Computed values

crystal; symmetry; case; method; remark; result
Si–Si bond rupture in aqueous medium with OH⁻ as the etching species (silicon represented by the cluster SiH₂(SiH₃)–SiH₃); -; 3 further explicit waters, etchant at 1 mol/L, associative path; DLPNO-CCSD(T)/CBS//B3LYP-D4 plus ωB97M-V/SMD solvation; this method missed its lab check; "reactant-complex free energy at 25 °C, referenced to the free reactants 34.3 kJ mol⁻¹; activation free energy from the separated reactants to the first transition state (Si–O bond formation) at 25 °C 54.3 kJ mol⁻¹; relative Gibbs energy of intermediate 1 (adduct, 25 °C, separated reactants = 0) 42.4 kJ mol⁻¹; Gibbs free energy of TS2 (Si–Si bond cleavage) relative to the separated reactants at 25 °C 60.1 kJ mol⁻¹; Gibbs free energy change at 25 °C from the separated reactants to the second intermediate, with the bond broken and a new group bonded to the central atom 43.3 kJ mol⁻¹; relative Gibbs energy of the post-reaction complex (25 °C, separated reactants as zero) -58.9 kJ mol⁻¹"
MgO; -; V_Mg, charge -2, atom: O with 5 Mg at 1.98 to 2.05 Å, 2.2 Å from the defect; HSE06 ΔSCF on r²SCAN geometries; such values missed their lab check; O 1s XPS chemical shift relative to the defect-free host -1.46 eV
tetragonal (P42/nmc) Hf₀.₅Zr₀.₅O₂ doped with 12.5 at.% Ce (cation basis); -; clamped to the polar phase's (111) plane at +2% biaxial strain, in its own lowest orientation, one quasi-random Hf14Zr14Ce4O64 cell; LDA; "not checked against measurements; the tetragonal cell is distorted, and is tetragonal only on average"; mean high-frequency relative permittivity 5.68
one In atom on free-standing monolayer 1T-HfSe2 with one Se vacancy in the upper face; -; -; RPBE on r²SCAN+rVV10 geometries; the same calculation in r2SCAN+rVV10 missed its lab check; "binding energy at the most stable site, relative to the free atom (positive = bound) 1.60 eV; transition-state energy relative to the isolated atom, for passage through the sheet 1.38 eV; energy of the lowest-energy site referenced to the adatom on the pristine sheet 0.10 eV; transition-state energy of through-layer migration, adatom on the pristine layer as reference 3.08 eV"
Sc-doped polar orthorhombic ZrO₂ (Pca2₁) with Sc on 6.25% of cation sites and charge-compensating vacancies on 1.56% of O sites; -; (001) film at 0% biaxial strain, one quasi-random Zr30Sc2O63 cell, single domain, axis 1 the long one and 3 along the polarization as counted from fluorite; PBEsol; not checked against measurements; d33,f along the film normal -3.71 pm/V
reaction IrH(CO)₃(g) + e⁻ → IrH(CO)₂(g) + CO⁺(g) + 2e⁻; -; -; r²SCAN-D4//ωB97X-D3(BJ); not checked against measurements; thermochemical threshold at 0 K 15.99 eV
a Si dangling bond (backed by two Si and one O) near the interface of HfO2 on Si(001); -; 0.6 Å into the Si from interface 2, the lower (001) face of Si against HfO2, total charge 0, reaction: Si• + H2 → Si-H + H; RPBE + transition-state theory with a kT/h prefactor; "one path at one site in one model; the released atom ends up bonded, not free; the same calculation in HSE06 missed its lab check"; "log10 of the ZPE-corrected forward rate constant in s⁻¹ at 125 °C 5.8; log10 of the ZPE-corrected forward rate constant in s⁻¹ at 400 °C 8.9; decadic logarithm of the ZPVE-corrected rate constant of the reverse reaction in s⁻¹ at 125 °C 4.6; decadic logarithm of the ZPVE-corrected rate constant of the reverse reaction in s⁻¹ at 400 °C 8.2"
isolated neutral N–As atom pair; -; lowest electronic state found, relative to the separate atoms; scalar-relativistic MP2; "not checked against measurements; less sure, as one determinant describes the pair poorly"; pair potential V(r) at r = 0.45 Å 655.1 eV
BN; P6₃mc; Holt-type inversion boundary lying in the (10-10) plane; r²SCAN; not checked against measurements; planar fault energy 5538 mJ/m²
aqueous-phase transformation of octahedral [GeF₄(OH)(H₂O)]⁻ (S = 0) into trigonal bipyramidal [GeF₄(OH)]⁻ (S = 0); -; balanced by liquid water; LC-ωPBE-D3(BJ)/SMD//B3LYP-D4 with no outer waters; not checked against measurements; Gibbs energy change under standard-state conditions at 25 °C -9.4 kJ mol⁻¹
bare W(110); -; "reaction Mo(PhEt)2 → C16H19Mo* + H* (by C-H scission; Mo(PhEt)2 = bis(ethylbenzene)molybdenum) at a full inhibitor layer of pyridine (bound by pyridine → C5H4N* + ½ H2; 4.7 per nm²), 1.48 nm² cell, gas at 10 Pa"; transition-state theory on rev-vdW-DF2//r²SCAN+rVV10; "not checked against measurements; a structure isn't fully relaxed; the inhibitors move aside, over an unknown barrier; with estimated vibrations"; log10 of the reaction probability at 250 °C -18.5
InGaZnO₄ with an amorphous structure; -; "In atom (with a share of the trapped electrons; neighbours O at 2.01, 2.17 and 2.22 Å; nearest metal In at 2.81 Å; 2.04 Å from the defect) at an O vacancy (charge 0; the missing O was bonded to 3 In and 1 Zn; nearest metals In at 1.5 Å, In at 2.0 Å, In at 2.4 Å, Zn at 2.5 Å and Zn at 3.1 Å)"; HSE06 on r²SCAN geometries; "such values missed their lab check, which had only other elements; a learned potential made the glass"; "quadrupole coupling constant C_Q of ¹¹⁵In -412 MHz; electric-field-gradient (EFG) asymmetry η 0.28"
hydroxylated monoclinic ZrO2(-111), with 4.5 bridging OH per nm²; -; reaction O-H* + MoOF4 → O-MoF4(OH)*, 1.33 nm² cell; ωB97M-V//r²SCAN+rVV10; "r2SCAN+rVV10 missed its lab check on barriers; includes a rearrangement of the surface; other bonds change too"; reaction barrier from the adsorbed state 1.83 eV
GaAl7N8; Cm; interstitial Mg, an ordered alloy; DD-RSH-CAM; this charge state isn't settled; "nearest-neighbour Mg–N distance, charge state -1 1.98 Å; nearest-neighbour Mg–N distance, charge state -2 2.05 Å"
(110) surface of CsCl-type NiAl covered by a thin melt-quenched tantalum film; -; layer of 26 atoms per nm², mean of 2 samples, 93 Å² surface cell; PBEsol + Boltzmann transport; "the same calculation in r2SCAN missed its lab check on pure metals; a learned potential made the layer; so thin a layer can crystallize, which makes the result depend on the cell"; "complement of the specularity parameter, 1 - p (0 for specular scattering) 0.623; Δρ·d per surface, thick-film limit, averaged over current directions 8.58 μΩ cm nm; resistivity size-effect coefficient per surface, Δρ × t, thick-film limit, transport along [001] 5.02 μΩ cm nm; resistivity size-effect coefficient per surface, Δρ × t, thick-film limit, transport along [1-10] 12.19 μΩ cm nm"
gaseous MoCp(allyl)(CO); -; name: (allyl)(carbonyl)(cyclopentadienyl)molybdenum; binary-encounter-Bethe (BEB) theory on Hartree-Fock orbitals with an ωB97M-V threshold; "not checked against measurements; Hartree-Fock's electronic state may differ from DFT's; a ground state's spin is unsure"; "maximum total ionisation cross section by electron impact 26.6 Å²; E(σ_max) for electron-impact ionization 74 eV"